DFT results

[LAK on r²SCAN geometries] amorphous In-Zn-O with In:Zn = 1:3, O atom (bonded to 4 Zn; 3.26 Å from the defect) (the lower in coupling of 2 such) at an O vacancy holding one H (charge -1; as H on metal; the missing O was bonded to 1 In and 3 Zn; nearest metals Zn at 1.5 Å, Zn at 2.0 Å, Zn at 2.1 Å, In at 2.1 Å and In at 3.5 Å) (remark: such values missed their lab check; a learned potential made the glass; it may ionize in a larger cell; metals trap two of the electrons, and in HSE06 such forms are almost never as stable as charge +1): ¹⁷O QCC (C_Q) = -1.76 MHz
[r2SCAN meta-GGA] a-InGaZnO4 at a low density of 5.24 g/cm³, O atom (bonded to 2 In and 2 Zn; 3.78 Å from the defect) at interstitial H (charge -1; as H on metal; nearest metals Zn at 1.6 Å, Zn at 2.6 Å, Ga at 2.7 Å, Zn at 3.1 Å and In at 3.1 Å) (remark: such values missed their lab check; a learned potential made the glass; usually not the lowest form at this charge): ¹⁷O QCC (C_Q) = 2.30 MHz, asymmetry η_Q of the quadrupole coupling tensor = 0.23
[LAK on r²SCAN geometries] amorphous indium gallium zinc oxide with an atomic ratio of In:Ga:Zn = 3:1:2, O atom (bonded to 1 In, 2 Ga and 1 Zn; 3.12 Å from the defect) at an O vacancy holding two H (charge +2; as one H on metal and a hydroxyl; the missing O was bonded to 2 In and 1 Ga; nearest metals In at 2.1 Å, In at 2.4 Å, Ga at 2.4 Å, Ga at 3.2 Å and Zn at 3.5 Å) (remark: such values missed their lab check; a learned potential made the glass): ¹⁷O QCC (C_Q) = -2.63 MHz
[HSE06 on r²SCAN geometries] amorphous indium gallium zinc oxide with an atomic ratio of In:Ga:Zn = 1:4:1, O atom (bonded to 1 In and 2 Ga at 1.82 to 2.06 Å), defect-free, melt-quenched sample 2 (remark: such values missed their lab check; a learned potential made the glass; the sign means little, as η is near 1): ¹⁷O QCC (C_Q) = 4.90 MHz
[r²SCAN with semicore states] amorphous In-Ga-Zn oxide (In:Ga:Zn = 2:1:1), O atom (bonded to 1 In, 1 Ga and 1 Zn at 1.94 to 2.06 Å), defect-free, quenched sample 1 (remark: such values missed their lab check; a learned potential made the glass): ¹⁷O QCC (C_Q) = 4.59 MHz
[HSE06 on r²SCAN geometries] amorphous In-Ga-O with In:Ga = 1:1, O atom (bonded to 3 In and 1 Ga; 2.88 Å from the defect) at an O vacancy holding one H (charge -1; as H on metal; the missing O was bonded to 3 In and 1 Ga; nearest metals Ga at 1.7 Å, In at 1.8 Å, In at 2.5 Å, Ga at 3.6 Å and Ga at 3.7 Å) (remark: such values missed their lab check; a learned potential made the glass; metals trap two of the electrons, and in HSE06 such forms are almost never as stable as charge +1): ¹⁷O QCC (C_Q) = 2.79 MHz
[HSE06 on r²SCAN geometries] amorphous indium gallium zinc oxide with an atomic ratio of In:Ga:Zn = 1:3:6, O atom (bonded to 4 Zn; 3.62 Å from the defect) at an O vacancy (charge +2; the missing O was bonded to 1 Ga and 3 Zn; nearest metals Zn at 1.9 Å, Zn at 2.4 Å, Ga at 2.8 Å, Zn at 3.0 Å and Zn at 3.1 Å) (remark: such values missed their lab check; a learned potential made the glass): ¹⁷O QCC (C_Q) = 2.33 MHz
[HSE06 on r²SCAN geometries] amorphous In-Ga-Zn oxide (In:Ga:Zn = 1:3:2), O atom (bonded to 2 Ga and 1 Zn at 1.88 to 1.93 Å), defect-free, quenched sample 1 (remark: such values missed their lab check; a learned potential made the glass): ¹⁷O QCC (C_Q) = 6.14 MHz
[r2SCAN meta-GGA] amorphous In-Ga-O with In:Ga = 2:1, O atom (bonded to 1 In and 2 Ga at 1.91 to 2.16 Å), defect-free, melt-quenched sample 2 (remark: such values missed their lab check; a learned potential made the glass): ¹⁷O QCC (C_Q) = 3.92 MHz, asymmetry η_Q of the quadrupole coupling tensor = 0.58
[HSE06 on r²SCAN geometries] amorphous In-Zn oxide (In:Zn = 1:2), O atom (bonded to 2 In and 2 Zn at 1.94 to 2.34 Å), defect-free, quenched sample 2 (remark: such values missed their lab check; a learned potential made the glass; the sign means little, as η is near 1): ¹⁷O QCC (C_Q) = -2.21 MHz
[HSE06 on r²SCAN geometries] amorphous indium gallium zinc oxide with an atomic ratio of In:Ga:Zn = 2:1:3, O atom (bonded to 2 In and 2 Zn; 2.98 Å from the defect) at an O vacancy (charge +2; the missing O was bonded to 2 In, 1 Ga and 1 Zn; nearest metals In at 2.4 Å, In at 2.5 Å, Zn at 2.6 Å, Ga at 2.8 Å and Zn at 2.9 Å) (remark: such values missed their lab check; a learned potential made the glass): ¹⁷O QCC (C_Q) = -3.22 MHz
[r2SCAN meta-GGA] amorphous In-Ga-Zn oxide (In:Ga:Zn = 2:1:2), O atom (bonded to 1 In, 2 Ga and 1 Zn; 3.74 Å from the defect) at an O vacancy (charge +2; the missing O was bonded to 2 In, 1 Ga and 1 Zn; nearest metals Ga at 2.1 Å, Zn at 2.4 Å, In at 2.4 Å, In at 2.6 Å and Ga at 3.2 Å) (remark: such values missed their lab check; a learned potential made the glass): ¹⁷O QCC (C_Q) = -2.52 MHz, asymmetry η_Q of the quadrupole coupling tensor = 0.73
[LAK on r²SCAN geometries] amorphous indium gallium zinc oxide with an atomic ratio of In:Ga:Zn = 5:1:6, O atom (bonded to 3 In and 1 Zn at 2.15 to 2.34 Å), defect-free, melt-quenched sample 1 (remark: such values missed their lab check; a learned potential made the glass): ¹⁷O QCC (C_Q) = -2.04 MHz
[r²SCAN with semicore states] amorphous In-Ga oxide (In:Ga = 1:2), O atom (bonded to 2 In and 2 Ga at 1.92 to 2.32 Å), defect-free, quenched sample 2 (remark: such values missed their lab check; a learned potential made the glass): ¹⁷O QCC (C_Q) = 3.35 MHz
[r2SCAN meta-GGA] amorphous indium gallium zinc oxide with an atomic ratio of In:Ga:Zn = 2:2:1, O atom (bonded to 1 In, 1 Ga and 1 Zn; 2.01 Å from the defect) at interstitial H (charge -1; as a hydroxyl; nearest metals Ga at 2.3 Å, Ga at 2.8 Å, In at 2.9 Å, Zn at 2.9 Å and In at 3.3 Å) (remark: such values missed their lab check; a learned potential made the glass; metals trap two of the electrons, and in HSE06 such forms are almost never as stable as charge +1; includes a lasting rearrangement of the glass; the sign means little, as η is near 1): ¹⁷O QCC (C_Q) = 4.07 MHz, asymmetry η_Q of the quadrupole coupling tensor = 0.92
[r2SCAN meta-GGA] amorphous In-Zn-O with In:Zn = 1:1, O atom (bonded to 2 In and 2 Zn; 3.24 Å from the defect) at an O vacancy (charge 0; the missing O was bonded to 3 In and 1 Zn; nearest metals In at 2.0 Å, In at 2.4 Å, Zn at 2.6 Å, In at 2.8 Å and Zn at 3.4 Å) (remark: such values missed their lab check; a learned potential made the glass): ¹⁷O QCC (C_Q) = 2.23 MHz, asymmetry η_Q of the quadrupole coupling tensor = 0.80
[HSE06 on r²SCAN geometries] amorphous indium gallium zinc oxide with an atomic ratio of In:Ga:Zn = 2:3:1, O atom (bonded to 2 In and 1 Zn; 3.98 Å from the defect) at interstitial H (charge -1; as a hydroxyl; nearest metals Zn at 2.5 Å, Ga at 2.6 Å, In at 2.8 Å, In at 2.9 Å and In at 3.0 Å) (remark: such values missed their lab check; a learned potential made the glass; metals trap two of the electrons, and in HSE06 such forms are almost never as stable as charge +1; includes a lasting rearrangement of the glass): ¹⁷O QCC (C_Q) = 4.65 MHz
[r2SCAN meta-GGA] a-In2O3, O atom (neighbours In at 2.13 Å (which has 5 O), In at 2.15 Å (6 O), In at 2.51 Å (6 O), In at 2.54 Å (6 O); 1.97 Å from the defect) at an O vacancy (charge +2; the missing O was bonded to 4 In; nearest metals In at 2.0 Å, In at 2.4 Å, In at 2.5 Å, In at 2.7 Å and In at 3.2 Å) (remark: such values missed their lab check; a learned potential made the glass; includes a lasting rearrangement of the glass): ¹⁷O QCC (C_Q) = -1.47 MHz, asymmetry η_Q of the quadrupole coupling tensor = 0.89
[r2SCAN meta-GGA] amorphous In-Ga-Zn oxide (In:Ga:Zn = 10:1:1), O atom (bonded to 4 In; to 3 In and 1 Zn without the defect; 2.72 Å from the defect) at interstitial H (charge -1; as a hydroxyl; nearest metals In at 2.6 Å, Ga at 2.6 Å, Ga at 2.8 Å, In at 2.8 Å and In at 3.1 Å) (remark: such values missed their lab check; a learned potential made the glass; it may ionize in a larger cell; metals trap two of the electrons, and in HSE06 such forms are almost never as stable as charge +1; includes a lasting rearrangement of the glass): ¹⁷O QCC (C_Q) = 2.98 MHz, asymmetry η_Q of the quadrupole coupling tensor = 0.65
[HSE06 on r²SCAN geometries] amorphous indium gallium zinc oxide with an atomic ratio of In:Ga:Zn = 4:1:1, O atom (bonded to 3 In and 1 Ga; 2.52 Å from the defect) at interstitial H (charge -1; as H on metal; nearest metals Zn at 1.8 Å, In at 1.8 Å, In at 2.8 Å, Ga at 2.9 Å and In at 3.0 Å) (remark: such values missed their lab check; a learned potential made the glass; usually not the lowest form at this charge): ¹⁷O QCC (C_Q) = -1.69 MHz
[r2SCAN meta-GGA] amorphous In-Zn-O with In:Zn = 1:5, O atom (bonded to 1 In and 3 Zn; 3.26 Å from the defect) at interstitial H (charge +1; as a hydroxyl; nearest metals Zn at 2.4 Å, Zn at 2.5 Å, Zn at 2.5 Å, Zn at 2.6 Å and Zn at 2.7 Å) (remark: such values missed their lab check; a learned potential made the glass; includes a lasting rearrangement of the glass; the sign means little, as η is near 1): ¹⁷O QCC (C_Q) = 2.45 MHz, asymmetry η_Q of the quadrupole coupling tensor = 0.92
[LAK on r²SCAN geometries] amorphous In-Ga-O with In:Ga = 3:1, O atom (bonded to 3 In and 1 Ga; 3.50 Å from the defect) at interstitial H (charge +1; as a hydroxyl; nearest metals In at 2.8 Å, Ga at 2.9 Å, In at 2.9 Å, In at 3.1 Å and In at 3.1 Å) (remark: such values missed their lab check; a learned potential made the glass; includes a lasting rearrangement of the glass): ¹⁷O QCC (C_Q) = 2.24 MHz
[HSE06 on r²SCAN geometries] amorphous In-Ga-Zn oxide (In:Ga:Zn = 1:1:2), O atom (bonded to 1 In and 2 Ga; 3.37 Å from the defect) at interstitial H (charge +1; as a hydroxyl; nearest metals Zn at 2.2 Å, Zn at 2.5 Å, In at 2.6 Å, In at 2.8 Å and In at 2.8 Å) (remark: such values missed their lab check; a learned potential made the glass): ¹⁷O QCC (C_Q) = -4.12 MHz
[HSE06 on r²SCAN geometries] amorphous In-Zn-O with In:Zn = 2:1, O atom (bonded to 3 In; 2.81 Å from the defect) at interstitial H (charge -1; as H on metal; nearest metals In at 1.8 Å, In at 1.9 Å, Zn at 2.9 Å, In at 3.0 Å and Zn at 3.4 Å) (remark: such values missed their lab check; a learned potential made the glass; usually not the lowest form at this charge): ¹⁷O QCC (C_Q) = 5.64 MHz